First-principles data

complex of one oxygen vacancy and 2 hydrogen atoms near the interface of amorphous Al$_{2}$O$_{3}$ with the β-Ga$_{2}$O$_{3}$($\bar{2}$01) substrate, at a depth of 3.3 Å inside the β-Ga$_{2}$O$_{3}$, measured from interface 1 by HSE06 (remark: one site in one model; includes a wider rearrangement of the stack; its depth differs with its charge; not checked against measurements) => binding energy (positive if bound) relative to 2 separate atoms of interstitial H 4.3 Å into the β-Ga2O3 (Fermi level at mid-gap of β-Ga2O3) -0.61 eV